ZrPbO4 (I41md), (110) surface, 9.8 Å film / r²SCAN+rVV10 (remark: doubtful: it includes the strain energy of another functional's geometry) / specific surface energy 1.42 J m⁻²
(10-10) Ba1 Co1 O2 surface (P3₁21, trigonal), slab thickness = 11.5 Å / GAM (remark: doubtful: it includes the strain energy of another functional's geometry) / specific surface energy 0.58 J m⁻²
Rb2 Te5 (C2/m, monoclinic), neutral V_Rb, 28-atom supercell / rev-vdW-DF2 / calculated widest gap in the density of states around E_F 0.217 eV / calculated occupied-unoccupied gap 0.000 eV
Au1 Ga1 Te3 (P-1, triclinic) / LDA (remark: doubtful: it includes the strain energy of another functional's geometry) / formation energy per atom -0.10 eV per atom
K₂PdF₆ (potassium hexafluoropalladate(IV)) (P-3m1, trigonal), Ag_Pd, on 1 of 6 sublattice sites / GGA-PBEsol / total spin moment m_s of the cell 1 Bohr magnetons / maximum spin magnetic moment on a single atom 0.420 Bohr magnetons
RbCaCl₃ (rubidium calcium trichloride) (R3c, rhombohedral), (11-20) facet, slab thickness = 11.3 Å / GGA-PBEsol / ionization potential 7.08 eV
Ge2 P4 Ru1 Sn2 (P1, triclinic) / r²SCAN / hole eff. mass (directional harmonic avg.) 1.204 m₀ / ΔE_mix vs. P1 Ge₄RuP₄ and P1 Sn₄RuP₄ 38.98 meV atom⁻¹
Mo1 Se3 Te1 Ti1 (P3m1, trigonal) / HSE / density of states within about 0.4 eV of the Fermi energy 0.226 states/eV per atom
C1 Hf5 N4 (I4/mmm, tetragonal) / LDA (VWN) / calculated E_gap 0.00 eV
W2Pt3Pd (Pmm2), (110) surface, 4.5 Å film / GGA-PBEsol / specific surface energy 2.24 J m⁻²
Bi2 Cs1 Mg2 Na1 (P4mm, tetragonal) / r²SCAN / volume per atom 36.4 Å³/atom
Mg3V2O8 (R-3m), Sn substituting for V, 1 in 4 / r²SCAN / calculated widest gap in the density of states around E_F 3.174 eV / calculated occupied-unoccupied gap 0.000 eV [measured: undoped Mg3V2O8 (Cmce): optical gap 3.85 eV (fundamental absorption boundary, optical absorption)]
Ni1 Pt9 Si5 (I-4m2, tetragonal), neutral V_Pt (site 1 of 5), 30-atom supercell, elemental reference states / HSE (remark: doubtful: it includes the strain energy of another functional's geometry) / formation enthalpy 1.85 eV
ScIn3GaN5 (R3m), Sn substituting for In (site 1 of 3), 1 in 9 / AM05 (remark: doubtful: it includes the strain energy of another functional's geometry) / substitution energy E_sub 0.29 eV
Al2 Ni1 Ta1, (110)-oriented slab, thickness ≈ 8 Å, indices referred to the ordered cell, Ge substituted for the outermost Al / TASK (remark: doubtful) / E_vac − E_F 3.79 eV
Te8 Ti3 Zr1 (R-3m, rhombohedral), isolated sheet, 2 ML / r²SCAN+D3(BJ) (remark: doubtful) / density of states within about 0.2 eV of the Fermi energy 0.295 states/eV per atom
Hf1 S2 Se2 V1, isolated sheet / GGA-PBEsol / a 3.445 Å / cell length b 6.001 Å / vertical distance between the top and bottom atoms 3.162 Å
L12 Fe₃Ga (Pm-3m, cubic), Li_Fe, on 1 of 24 sublattice sites / MACE-MPA-0 (machine-learned potential) / substitution energy E_sub 0.13 eV
(101) Co1 Ge2 Nb1 surface (P4/nmm, tetragonal), slab thickness = 13.5 Å / GGA-PBEsol / density of states within about 0.2 eV of the Fermi energy 0.581 states/eV per atom
Pb2HgS2I2 (C2/m), (010) surface, 4.4 Å film / GGA-PBEsol / specific surface energy 0.18 J m⁻²
Ti3Ni4 (R-3), Na substituting for Ni (14-fold site), 1 in 16 / LDA / density of states within about 0.4 eV of the Fermi energy 1.033 states/eV per atom
hexagonal gallium monophosphide, Pd_Ga, on 1 of 18 sublattice sites / r²SCAN (remark: doubtful: the moment doesn't fit the electron count, so bands are partly filled on this k-mesh) / total spin moment m_s of the cell 1.148 Bohr magnetons / maximum spin magnetic moment on a single atom 0.285 Bohr magnetons
Hg1 S3 Zn2, (11-20)-oriented slab, thickness ≈ 8 Å, indices referred to the ordered cell, Te substituted for the outermost S / GGA-PBEsol / ionization potential 5.57 eV
Mg1 Pt2 Sc3 (Pmc2₁, orthorhombic), Zr_Sc (site 1 of 3), on 1 of 12 sublattice sites / HSE / substitution energy E_sub 0.34 eV
MnAl (Pm-3m) / PBEsol+DMFT / largest lasting magnetic moment of any d shell in the paramagnetic regime 2.466 Bohr magnetons / largest instantaneous d-shell magnetic moment 2.900 Bohr magnetons
(010) Cu1 V3 surface (Cmmm, orthorhombic), slab thickness = 3.9 Å / GGA-PBEsol / density of states within about 0.2 eV of the Fermi energy 1.280 states/eV per atom
Cu2 Hf1 S3 (P2₁/m, monoclinic) / r²SCAN+D3(BJ) / calculated E_gap 0.65 eV
ZrAuIn (P63/mmc), (11-20) surface, 7.2 Å film / HSE / calculated E_gap 0.00 eV
Ag1 Au4 Dy1 (I-4m2, tetragonal) / GGA-PBEsol / magnetization M 0.78 Bohr magnetons per atom
(110) cubic Cs₂NaAlF₆ surface (Fm-3m, cubic), slab thickness = 6.1 Å / BEEF-vdW / EA 2.38 eV
(010) Ga2 O7 Ti2 surface (P2₁/c, monoclinic), slab thickness = 9.8 Å / GAM / calculated E_gap 2.50 eV
MoN₂ (molybdenum dinitride) (P-6m2, hexagonal), As_N, on 1 of 36 sublattice sites / GGA-PBEsol / substitution energy E_sub 3.92 eV